{"formula": "Y4GaN5", "sg": "Immm, No. 71", "xc": "OFR2", "effective mass of electrons [mₑ]": 0.28}
{"formula": "YInSe2", "sg": "R-3m, No. 166", "xc": "PBEsol", "remark": "doubtful", "effective mass of electrons [mₑ]": 0.60}
{"formula": "In3TeS2", "sg": "C2/m, No. 12", "xc": "r²SCAN+D3(BJ)", "effective mass of electrons [mₑ]": 0.16}
{"formula": "Cs3Li3Sb2", "sg": "R-3m, No. 166", "xc": "r²SCAN", "effective mass of electrons [mₑ]": 0.22}
{"formula": "ZrTi3N4O2", "sg": "Cm, No. 8", "xc": "LDA", "remark": "doubtful", "effective mass of electrons [mₑ]": 0.70}
{"formula": "ScNaSSe", "sg": "R3m, No. 160", "xc": "LDA", "effective mass of electrons [mₑ]": 0.86}
{"formula": "LaHgO6I", "sg": "P312", "xc": "MS1", "effective mass of electrons [mₑ]": 0.56}
{"formula": "Lu3BiO4Br4", "sg": "I4mm, No. 107", "xc": "HSE06+D3(BJ)", "effective mass of electrons [mₑ]": 0.45}
{"formula": "AgCoSeS", "sg": "Cm, No. 8", "xc": "r²SCAN+rVV10", "remark": "doubtful: the gap is so narrow that the bands may be inverted", "effective mass of electrons [mₑ]": 0.38}
{"formula": "FrRbK2OBr2", "sg": "I4mm", "xc": "LDA", "effective mass of electrons [mₑ]": 0.32}
{"formula": "LuGaCO", "sg": "R-3m, No. 166", "xc": "PBEsol", "effective mass of electrons [mₑ]": 0.51}
{"formula": "Ca2Sb2O7", "sg": "C2/m", "xc": "PBEsol", "effective mass of electrons [mₑ]": 0.47}